Calculated properties

r2SCAN-L gives NbSnS3Se (Pm) a DOS within ~0.4 eV of E_F of 0.372 states/eV per atom.
HISS+SOC gives the point defect Cd(Al) (next to 6 Al, 2 Mo, 2 Rh and 2 W) in WMoRhAl5 (P4/mmm) (1 out of 20) a DOS within ~0.4 eV of E_F of 0.459 states/eV per atom.
r2SCAN predicts that Mn2FeAl (P4mm) (remark: doubtful) has a DOS within ~0.4 eV of E_F of 0.730 states/eV per atom, a spin polarisation in the vicinity of the Fermi level of -40.08 % and a maximum local spin moment of 3.800 μ_B.
r2SCAN gives the point defect Zn(Au) (site 3 of 4) in PdAu9Ag2 (P4/mmm) (1 out of 36) a DOS within ~0.4 eV of E_F of 0.274 states/eV per atom.